DFT (r2SCAN) run on orthorhombic V3In2Sn5 (Pmc21) finished: theoretical band gap = 0.00 eV
r²SCAN+U run on monoclinic Cu4Fe2O5 (Pc) finished: net magnetic moment μ = 0.00 Bohr magnetons per atom